MACE-MPA-0 (machine-learned potential) gives Cs2O6IBr (Cm) a cell volume per atom of 22.6 Å^3/atom.

PBE+D3(BJ) predicts that Sb1 Te4 V1 (P6̄m2, No. 187) has a cell volume per atom of 26.7 Å^3/atom.

PBEsol predicts that lutetium niobate (P4̄m2, No. 115) has a cell volume per atom of 10.8 Å^3/atom.

PBE gives Co2 Pd3 Sb2 (Ibam, No. 72) a cell volume per atom of 15.8 Å^3/atom.